DFT results

Calculations on InB₄P₃Sb₂ (#160) with hybrid DFT (HSE06) (remark: doubtful: it includes the strain energy of another functional's geometry) yield a formation energy from the elements of 0.1 eV/atom.
With hybrid DFT (HSE06), we obtain for ScLuTe₂ (#164) (remark: doubtful: it includes the strain energy of another functional's geometry) a formation energy from the elements of -1.3 eV/atom.
With hybrid DFT (HSE06), we obtain for Pd₃Hf (#221) an electronic density of states near the Fermi level (within about 0.2 eV) of 0.120 states/eV per atom.
With DFT (PBEsol), we obtain for Bi₃InPd₂ (#38) an electronic density of states near the Fermi level (within about 0.2 eV) of 0.503 states/eV per atom.